Calculations on an O atom (bonded to 1 In and 2 Ga; to 1 In, 2 Ga and 1 Zn without the defect; 3.42 Å from the defect) at an O vacancy holding one H (charge +1; as H on metal; the missing O was bonded to 1 In, 1 Ga and 2 Zn; nearest metals Ga at 1.9 Å, In at 2.2 Å, Zn at 2.3 Å, Zn at 2.5 Å and Zn at 3.6 Å) in a-InGaZnO4 cooled at a rate of 270 × 10¹² K/s with HSE06 on r2SCAN geometries (remark: such values missed their lab check; a learned potential made the glass; includes a lasting rearrangement of the glass) yield a quadrupole coupling C_Q of ¹⁷O of 5.05 MHz.